First-principles data

atomic F adsorbed on Si-terminated MnP-type RhSi(011) (axes b < a < c) precovered with 10.1 F per nm² (simulation cell of 1.58 nm² in the surface plane) was studied in rev-vdW-DF2 (remark: this method missed its lab check on clean surfaces; the surface itself rearranges; the layer has a lower arrangement that the search missed; may include a further rebuilding of the surface), where its energy of adsorption (negative = exothermic) equals -4.93 eV. Within rev-vdW-DF2, HCHO adsorbed on the Mo(110) surface with 2.3 preadsorbed EtCp ligands per nm² (simulation cell of 1.75 nm² in the surface plane) (remark: this method missed its lab check on clean surfaces) is found to have an energy of adsorption (negative = exothermic) of -2.35 eV.